formula  space group  case  method  E_surf [J/m2]
Rb₂Zn₃S₄  Ibam  (112) face  r²SCAN+rVV10  0.48